Computed values

GaCl₃ on low-cristobalite SiO₂(101) with OSiMe3 and OH densities of 2.4 and 2.4 per nm², respectively (molecular adsorbate, areal density 0.61 nm⁻²) was studied in rev-vdW-DF2//r2SCAN+rVV10 (remark: not checked against measurements; distant slab atoms move, so it may depend on the cell's size; one of several forms of this termination; counts from the monomer, though the vapour can be largely dimers), where its adsorption energy (negative if bound) equals -0.93 eV. Within RPBE on r2SCAN geometries, diffusion of interstitial Si in hexagonal Ti₂AlN (titanium aluminum nitride) in P6₃/mmc (remark: not checked against measurements) is found to have a migration barrier (within the (001) plane) of 0.37 eV, a upper bound on the migration barrier (in all three dimensions) of 6.39 eV and a solution energy at the highest saddle (against bulk Si) of 1.79 eV. Within ωB97M-V//ωB97X-D3(BJ), the gas-phase dissociative ionization e⁻ + MoO2F → MoOF⁺ + O + 2 e⁻ (remark: not checked against measurements; unsure, as CCSD(T) disagrees) is found to have a thermochemical threshold energy at 0 K of 14.49 eV. A surface Si atom (bonded to H and 2 Si, and to O of the adsorbate; 0.1 Å above the adsorbate-free surface's top heavy atom) beside reacted Co(CO)3(NO) (inserted into a surface Si-Si bond) on Si(100)-(2×1):H with H–Si–Si–H dimers (areal coverage of 0.85 per square nanometer) was studied in r2SCAN ΔSCF on r2SCAN+rVV10 geometries (remark: its lab check passed, but had no case like this; other products may be lower), where its core-level Si 2p3/2 binding energy (from the vacuum level of the adsorbate-free surface, calibrated to one measured line) equals 104.91 eV, its core-level Si 2p3/2 binding-energy shift (relative to the substrate's own line) equals 1.06 eV, its initial-state part of the Si 2p3/2 shift (relative to the substrate's own line) equals 0.53 eV and its final-state (screening) part of the Si 2p3/2 shift (relative to the substrate's own line) equals 0.53 eV. an O vacancy holding one H in amorphous InGaZnO4 (Fermi level at the conduction band minimum, against ½O2 and ½H2) was studied in HISS (remark: a learned potential made the glass; not checked against measurements), where its standard deviation over sites of the formation energy (charge +1) equals 0.38 eV. Within harmonic transition-state theory on RPBE//rev-vdW-DF2, SiFI₂(ads) → SiI₂(ads) + F(ads) on hexagonal MoSi₂(101̄1) (Si termination) (remark: an adsorbate has partly split) is found to have a log10 of the forward rate constant in s⁻¹ (200 °C) of 4.2, a log10 of the forward rate constant in s⁻¹ (300 °C) of 5.6 and a log10 of the forward rate constant in s⁻¹ (400 °C) of 6.6. Within B2GP-PLYP-D3(BJ)//ωB97X-D3(BJ), the gas-phase dissociation YCl3(NHMe2) → YCl2(NHMe2) + Cl (remark: not checked against measurements) is found to have a bond dissociation energy at 0 K of 5.76 eV. Within LAK on r2SCAN geometries, a Zn atom (neighbours O at 1.85, 1.90 and 2.04 Å; nearest metal Ga at 3.15 Å; 1.81 Å from the defect) at an O vacancy (charge +2; the missing O was bonded to 2 In, 1 Ga and 1 Zn; nearest metals Zn at 1.8 Å, Ga at 2.5 Å, In at 2.6 Å, In at 2.7 Å and Zn at 3.5 Å) in amorphous mixed oxide of indium, gallium and zinc in the atomic proportions 4:2:3 (remark: such values missed their lab check; a learned potential made the glass; the structure isn't a minimum in HSE06) is found to have a quadrupole coupling C_Q of ⁶⁷Zn of 49.5 MHz and a field-gradient asymmetry η of 0.74. Within r2SCAN, cubic Al in Fm3̄m ((111)[11̄0] shear loading, all other σij = 0) (remark: past the first instability in r2SCAN) is found to have a volume change (at 17.5% shear strain) of 1.8 %, a volume change (at 18.6% shear strain) of 1.9 %, a volume change (at 21% shear strain) of 2.3 % and a volume change (at 24.5% shear strain) of 2.6 %. Within B2GP-PLYP-D3(BJ)//ωB97X-D3(BJ), the gas-phase dissociation In(OMe)2 → In(OMe) + OCH3 (remark: not checked against measurements) is found to have a bond dissociation energy at 0 K of 1.09 eV. Within r2SCAN, an O atom (bonded to 1 In and 2 Ga; 3.01 Å from the defect) at an O vacancy holding one H (charge +1; as H on metal; the missing O was bonded to 2 Ga and 1 Zn; nearest metals Ga at 1.7 Å, Zn at 1.9 Å, Ga at 2.1 Å, Ga at 2.9 Å and In at 3.5 Å) in amorphous mixed oxide of indium, gallium and zinc in the atomic proportions 1:3:2 (remark: not checked against measurements; a learned potential made the glass; without the cell's charged background, about 0.2 eV higher per unit of positive charge; with the core hole its sign may differ) is found to have an initial-state O 1s binding-energy shift (relative to its element's mean in the defect-free film) of 0.02 eV and an initial-state O 1s binding-energy shift (relative to the same atom without the defect) of -0.13 eV. Within r2SCAN+rVV10, a N3≡Si• dangling bond near the Si₃N₄/GaN polar-face interfaces (5.1 Å into the amorphous Si3N4 from interface 2, the N face, (000-1), of GaN against Si3N4, total charge 0, reaction: Si-H + H′2 → Si-H′ + HH′) (remark: one path at one site in one model; a route with other bond changes is lower; not checked against measurements) is found to have a forward barrier of 2.65 eV and a reverse barrier of 2.65 eV. SiH2N(C(CH3)(NCH(CH3)2))(CH(CH3)2) adsorbed on Co/Si-terminated CoSi(100) was studied in rev-vdW-DF2, where its shortest bond from adsorbate N to surface Co equals 1.98 Å, its shortest bond from adsorbate N to surface Si equals 2.03 Å, its shortest bond from adsorbate Si to surface Co equals 2.19 Å, its shortest bond from adsorbate Si to surface Si equals 2.73 Å, its longest C-C bond length within the adsorbate equals 1.53 Å and its longest C-N bond length within the adsorbate equals 1.54 Å. amorphous Al₂O₃ with 7.2 F per nm², with adsorbed B₂H₆ (molecular adsorbate, areal density 0.90 nm⁻²) was studied in RPBE-D3//r2SCAN+rVV10 (remark: not checked against measurements; one small patch, and a learned potential made the glass; the surface is metastable, as it has a lower form), where its adsorption energy (negative if bound) equals -0.49 eV. A Ga atom (neighbours O at 1.79, 1.86, 1.93 and 1.96 Å; nearest metal Ga at 3.11 Å; 3.97 Å from the defect) at an O vacancy holding one H (charge 0; as H on metal; the missing O was bonded to 2 Ga and 2 Zn; nearest metals Zn at 1.7 Å, Ga at 2.1 Å, Zn at 2.4 Å, Ga at 2.5 Å and Ga at 3.5 Å) in amorphous Ga-Zn oxide (Ga:Zn = 2:1) was studied in r2SCAN (remark: not checked against measurements; a learned potential made the glass; this method's Ga and In couplings were 30 to 70% too small in two measured radicals; the isotropic part lacks core polarization; this form is never the stable one in HSE06), where its isotropic ⁶⁹Ga hyperfine coupling equals 104 MHz, its principal ⁶⁹Ga hyperfine value (smallest in size) equals 100 MHz, its principal ⁶⁹Ga hyperfine value (middle in size) equals 101 MHz and its principal ⁶⁹Ga hyperfine value (largest in size) equals 111 MHz. Within r2SCAN + Boltzmann transport with a constant mean free path, B2 OsSi (r²SCAN geometry) (remark: not checked against measurements) is found to have a transverse orbital magnetoresistance Δρ/ρ (averaged over three axes, with field times mean free path at 100 T nm) of 2.5 %, a transverse orbital magnetoresistance Δρ/ρ (averaged over three axes, with field times mean free path at 1000 T nm) of 51 %, a longitudinal orbital magnetoresistance Δρ/ρ (averaged over three axes, with field times mean free path at 100 T nm) of 1.4 % and a longitudinal orbital magnetoresistance Δρ/ρ (averaged over three axes, with field times mean free path at 1000 T nm) of 19 %.